Computed values

mBEEF run on NbMo2Al12 (space group Cm) finished: electronic density of states near the Fermi level (within about 0.4 eV) = 0.398 states/eV per atom